DFT results

1. KGeVCl6 [P312], (11-20) facet, 6.5 Å thick layer: DFT-PBEsol ionization energy 5.25 eV
2. FeSeO4 [Pmn21], (100) surface, 11.9 Å film: DFT-HSE06 (remark: not the ground state) ionization energy 7.18 eV
3. Eu2O2S [P-3m1], (10-11) facet, 8.9 Å thick layer: HISS ionization energy 2.39 eV
4. SnZrCa2S6 [P2_1/c], (010) facet, 10.5 Å thick layer: DFT-PBEsol ionization energy 6.05 eV
5. ThSrBr6, sheet: N12 ionization energy 6.39 eV
6. MoWS3Se [Pmc2_1], sheet, layer number N = 1: optB88-vdW (remark: doubtful) ionization energy 6.10 eV
7. K2TlPO4 [Imm2], (100) surface, 8.5 Å film: DFT (LDA) ionization energy 5.06 eV
8. Zn3MgO4 [I4/mmm], (100) facet, 6.4 Å thick layer: PBEsol+D3(BJ) ionization energy 4.66 eV
9. PdS (palladium monosulfide) [P4_2/mmc], (101) facet, 15.1 Å thick layer: TASK ionization energy 5.51 eV
10. PtSe2Br2 [C2/m], sheet, N = 2 layers: HSE06+D3 ionization energy 6.46 eV
11. In4TlI5 [Immm], (100) facet, 4.8 Å thick layer: DFT-PBEsol ionization energy 5.14 eV
12. Al3PAs2 [P6_3mc], (10-10) facet, 6.9 Å thick layer: r2SCAN+D3(BJ) ionization energy 5.65 eV